## TlZnGd [P63/mmc]
r2SCAN results
net magnetic moment μ: 2.5 μB/atom

## Sb3O2ClF4 [P-1]
r2SCAN+rVV10 results
net magnetic moment μ: 0.0 μB/atom

## YTlSe2 [R-3m]
r2SCANh results
net magnetic moment μ: 0.0 μB/atom

## BiLiS2 [R-3m]
HSE06+D3 results
net magnetic moment μ: 0.0 μB/atom

## Pr2NiO4 [P42/ncm]
r2SCAN+U results
remark: 4f moments left out
net magnetic moment μ: 0.0 μB/atom

## Ir2KSbAs [P4/nmm]
r2SCAN results
net magnetic moment μ: 0.0 μB/atom

## Th2AcP2 [I4/mmm]
r2SCAN results
net magnetic moment μ: 0.0 μB/atom

## CsI4 [P21/c]
r2SCAN+rVV10 results
net magnetic moment μ: 0.0 μB/atom

## Cr2Li5As4 [I-4]
PBE results
net magnetic moment μ: 0.5 μB/atom

## Mo3Mn4O13 [R3]
r2SCAN+U results
net magnetic moment μ: 0.0 μB/atom

## TlBiS2 [Fd-3m]
PBE results
net magnetic moment μ: 0.0 μB/atom

## BiAgK [P-6m2]
r2SCAN results
net magnetic moment μ: 0.0 μB/atom

## WMgPb2O6 [C2/m]
r2SCAN results
net magnetic moment μ: 0.0 μB/atom

## As2S3IBr2 [P1]
r2SCAN+D4 results
net magnetic moment μ: 0.0 μB/atom

## Mn2Li10O7 [I-4m2]
r2SCAN results
net magnetic moment μ: 0.0 μB/atom

## Pd2LiH2 [P-3m1]
PBEsol results
net magnetic moment μ: 0.0 μB/atom

## LaPbO2F [Pnma]
r2SCAN+rVV10 results
net magnetic moment μ: 0.0 μB/atom

## Mn2O4H [Pm]
r2SCAN+U results
remark: the magnetic order is undecided
net magnetic moment μ: 0.0 μB/atom

## ULaTe4 [P4mm]
r2SCAN results
remark: the magnetic order is undecided
net magnetic moment μ: 0.5 μB/atom

## Tl2Hg4PdRh3 [I4/mcm]
r2SCAN results
net magnetic moment μ: 0.0 μB/atom

## FeLiSe2 [I-42d]
r2SCAN results
net magnetic moment μ: 0.0 μB/atom

## Cs2KAg2Cl5 [Immm]
r2SCAN+rVV10 results
net magnetic moment μ: 0.0 μB/atom

## TlNO2 [C2/c]
r2SCAN results
net magnetic moment μ: 0.0 μB/atom

## LaHfTaO6 [P312]
PBE results
net magnetic moment μ: 0.0 μB/atom

## UPaBaO6 [P4/nmm]
r2SCAN+U results
remark: the magnetic order is undecided
net magnetic moment μ: 0.0 μB/atom

## TcWNa2O6 [P-1]
r2SCAN+U results
net magnetic moment μ: 0.0 μB/atom

## AlOF [Pmmn]
PBE results
net magnetic moment μ: 0.0 μB/atom

## Bi3YbCaLi5 [I4mm]
r2SCAN results
net magnetic moment μ: 0.0 μB/atom

## KAuHg [Imma]
r2SCAN results
net magnetic moment μ: 0.0 μB/atom

## Rb2Ba2BiI3 [R-3m]
r2SCAN+rVV10 results
net magnetic moment μ: 0.0 μB/atom

## NaIO4 [P-1]
PBE results
net magnetic moment μ: 0.0 μB/atom

## GaIr4NiW2 [P4/mmm]
r2SCAN results
net magnetic moment μ: 0.0 μB/atom